DFT results

the gas-phase dissociative electron attachment e⁻ + Pt(MeCp)Me3 → Pt(MeCp)Me2⁻ + CH3 was studied in B2GP-PLYP-D3(BJ)//ωB97X-D3(BJ) (remark: not checked against measurements), where its 0 K thermochemical threshold energy equals 0.67 eV.
Within PBEsol + Landauer transport, C at the Σ9 (114)[1-10] symmetric tilt grain boundary in bcc W (interstitial occupancy, solute areal density of 1.17×10¹⁴ cm⁻²) (remark: the same calculation in r2SCAN missed its lab check on pure metals' clean boundaries; may not be converged) is found to have a solute contribution to the specific grain boundary resistance of -0.020 fΩ m², an area-specific resistance of 1.20 fΩ m², a mean probability of electron backscattering at the interface of 53.4 % and a Landauer conductance per unit area of 0.4441 ×10¹⁵ S/m².
gaseous SnCl2(NEt2) (name: dichloro(diethylamido)tin) was studied in B2GP-PLYP-D3(BJ)//ωB97X-D3(BJ) (remark: not checked against measurements), where its ionisation energy (vertical) equals 8.73 eV, its adiabatic ionization potential (cation consists of loosely bound fragments) equals 5.96 eV, its vertical electron affinity (VEA) equals 2.47 eV, its adiabatic electron affinity equals 3.06 eV and its anion VDE equals 3.66 eV.
Within rev-vdW-DF2, the reaction CH3NH* → CH2NH* + H* on Ru/Si-terminated CsCl-type RuSi(110) (remark: this method missed its lab check) is found to have a barrier height from the adsorbed reactant to the transition state of 0.89 eV.
The 13 O atoms (those within 4 Å of the defect) at an O vacancy (charge 0; the missing O was bonded to 1 In, 1 Ga and 2 Zn; nearest metals Ga at 1.7 Å, Zn at 1.8 Å, Zn at 2.3 Å, In at 2.4 Å and Zn at 3.2 Å) in a-InGaZnO4 was studied in r²SCAN (remark: not checked against measurements; a learned potential made the glass), where its mean O 1s binding energy shift in the initial-state approximation, relative to the same atoms without the defect equals -0.08 eV.
An O atom (of a hydroxyl; neighbours Zn at 2.03 Å (which has 4 O), In at 2.16 Å (5 O); H at 1.018 Å; 1.02 Å from the defect) at interstitial H (charge -1; as a hydroxyl; nearest metals Zn at 2.3 Å, In at 2.6 Å, In at 2.8 Å, Zn at 2.9 Å and In at 2.9 Å) in a-InGaZnO (In:Ga:Zn = 5:1:6) was studied in r²SCAN ΔSCF (remark: a learned potential made the glass; it may ionize in a larger cell; metals trap two of the electrons, and in HSE06 such forms are almost never as stable as charge +1; without the cell's charged background, about 0.2 eV higher per unit of positive charge), where its O 1s core-level binding energy shift relative to the O average in the defect-free film equals 0.82 eV.
Within HISS, a N substitutional on O (N_{O}) in baddeleyite-type hafnia (O site with 3 Hf ligands, mean bond length 2.08 Å, net spin moment 0 μB when the charge is +3 and 1 μB when it is +2, metastable geometry at charge +3) (remark: one charge is never the lowest (negative U); a lower electronic state was found; such values missed their lab check) is found to have a vertical emission energy for recombination of a conduction band electron with the defect in charge state +3 of 4.16 eV.
Within GGA-PBEsol, the close-packed ledge of type A, with a fourfold microfacet, on (111)-oriented surfaces of scandium trialuminide (Al3Sc) (L12 structure, unreconstructed, one layer high, from the vicinal (223) surface with terraces 11.6 Å wide, second lowest-energy edge termination in PBEsol at midway chemical potentials, whose least coordinated atom is Al with 7 neighbours, with 0.33 fewer Sc atoms per period than the crystal and its terraces would have, mean over the Sc atoms with 9 neighbours within 3.46 Å) is found to have a displacement u_⊥ from the bulk lattice site (normal to the vicinal plane, positive outwards) of -0.03 Å, a mean signed deviation of bond lengths from their bulk values of -0.9 % and a centre of gravity of the occupied d states referenced to the Fermi energy of -1.43 eV.
a neutral Cr atom interacting with a neutral Y atom in vacuum (lowest electronic state found, relative to the separated-atom limit) was studied in scalar-relativistic r²SCAN (remark: not checked against measurements), where its interaction potential at an internuclear distance of 0.25 Å equals 9693.1 eV, its interaction potential at an internuclear distance of 0.3 Å equals 6430.6 eV, its interaction potential at an internuclear distance of 0.35 Å equals 4317.7 eV, its interaction potential at an internuclear distance of 0.4 Å equals 2972.1 eV, its interaction potential at an internuclear distance of 0.45 Å equals 2128.5 eV and its interaction potential at an internuclear distance of 0.5 Å equals 1565.0 eV.
Within r²SCAN+rVV10, interstitial N inside the layer in free-standing monolayer 2H-WS2 (remark: the same atoms are lower as another defect; not checked against measurements) is found to have an E^f[D^0] with N2(g) as the reservoir of 3.73 eV.
substrate-free 1L 2H-MoTe2 containing an intralayer H interstitial was studied in r²SCAN+rVV10 (remark: not checked against measurements), where its binding energy of the free neutral atom to the sheet (positive if bound) equals 1.64 eV.
Within r²SCAN+rVV10, a 2-atom platinum nucleus on the clean TiN(100) surface (putative global minimum, unreacted with the surface) (remark: this method missed its lab check) is found to have an energy gain per atom on clustering of isolated adatoms (positive if clustering is favorable) of 0.32 eV, a ΔE for detaching one adatom to infinite separation on the surface of 0.65 eV, an E_form per atom (vs. bulk metal) of 1.49 eV and an E_b = (E_slab + n E_atom − E_cluster/slab)/n of 4.62 eV.
Within r²SCAN, Cr_Ni at the (112) APB in nickel monoaluminide (NiAl) (space group Pm-3m) (one half-crystal displaced by 1/2[11-1] relative to the other) is found to have a m_Cr at the fault-plane nearest site of 3.12 Bohr magnetons and a local magnetic moment on Cr in the bulk-like region away from the fault of 2.91 Bohr magnetons.
Within PBEsol (partly with r²SCAN force constants) + T-matrix and Boltzmann transport, Ru on B's site in cubic BAs (space group F-43m) (charge +1, no free-carrier scattering, 1e20 defects/cm³) (remark: the same calculation in r2SCAN missed its lab check on dopants that give free carriers; from a small supercell, whose images affect the defect strongly) is found to have a phonon heat conductivity at a temperature of 200 K of 192 W m-1 K-1, a phonon heat conductivity at a temperature of 400 K of 129 W m-1 K-1 and a phonon heat conductivity at a temperature of 600 K of 102 W m-1 K-1.
Within scalar-relativistic r²SCAN, a neutral S atom interacting with a neutral Sr atom in vacuum (lowest state found, a positive value means Sr is the positive end of the dipole) is found to have a dipole moment with the atoms 0.5 Å apart of 2.66 D, a dipole moment with the atoms 0.6 Å apart of 3.27 D, a dipole moment with the atoms 0.7 Å apart of 3.24 D, a dipole moment with the atoms 0.8 Å apart of 2.57 D, a dipole moment with the atoms 0.9 Å apart of 2.12 D and a dipole moment with the atoms 1 Å apart of 1.99 D.
Within HSE06 on r²SCAN geometries, BTO (BaTiO3) (space group P4mm) (tetragonal perovskite structure, in tension along [001], other stresses relaxed) (remark: in r2SCAN the structure is unstable, or nearly so, even before it's strained; the structure may change to another form before the highest stress; on a coarse k-mesh that may miss the band edges) is found to have a bandgap at the r2SCAN peak stress of 2.62 eV.